First-principles data

rocksaline MgMoN2, (10-10)-plane biaxial strain: -1.5%
functional: DSH
theoretical band-gap energy: 1.25 eV

Bi2Sn2O7 in No. 12, at p = 12 GPa
functional: DSH
theoretical band-gap energy: 3.17 eV
experiment: Bi2Sn2O7 (phase not stated) at ambient pressure: optical gap 2.79 eV (powder, direct-transition Tauc plot, UV-vis diffuse reflectance)